Formula  System  Theory  Remark  Result
pristine W(110)  reaction HfCp(OMe)3 → C8H13HfO3* + H* (by C-H scission; HfCp(OMe)3 = (cyclopentadienyl)trimethoxohafnium) at a full inhibitor layer of (dimethylamino)trimethylsilane (bound by SiMe3(NMe2) → SiC5H14N* + ½ H2; 2.0 per nm²), less one molecule per cell,, supercell area of 1.48 nm²  r²SCAN+rVV10  -  reacting C-H distance at the transition state 1.34 Å; reacting H-W distance at the transition state 1.89 Å; reacting C-W distance at the transition state 2.30 Å
pristine Ru(0001)  reaction Ru(chd)(CO)3 → C9H7O3Ru* + H* (by C-H scission; Ru(chd)(CO)3 = tricarbonyl(1,3-cyclohexadiene)ruthenium) at a full inhibitor layer of 3-hexyne (bound by hexyne → C6H9* + ½ H2; 3.2 per nm²), supercell area of 1.57 nm²  r²SCAN+rVV10  an unconfirmed saddle; the inhibitors move aside, over an unknown barrier  reacting C-H distance at the transition state 1.83 Å; reacting H-Ru distance at the transition state 1.99 Å; reacting C-Ru distance at the transition state 2.63 Å
bare Cu(111)  reaction HfCp(NMe2)3 → C11H22HfN3* + H* (by C-H scission; HfCp(NMe2)3 = (cyclopentadienyl)tris(dimethylamido)hafnium) at a full inhibitor layer of benzotriazole (bound by benzotriazole → C6H4N3* + ½ H2; 4.7 per nm²), less one molecule per cell,, 1.48 nm² cell  r²SCAN+rVV10  the inhibitors move aside, over an unknown barrier  reacting C-H distance at the transition state 1.75 Å; reacting H-Cu distance at the transition state 1.76 Å; reacting C-Cu distance at the transition state 3.33 Å